Within r2SCAN ΔSCF, O on N's site next to a vacancy of N in BN [F-43m] (charge 0, atom: B with 2 N at 1.69 Å and 1 B at 1.71 Å, 2.4 Å from the defect) (remark: such values missed their lab check, which had only other elements) is found to have a B 1s binding energy shift with respect to the pristine bulk of -2.08 eV, a B 1s initial-state CLS vs. defect-free bulk of -1.02 eV and a final-state term of the B 1s CLS (referenced to the defect-free bulk) of -1.06 eV.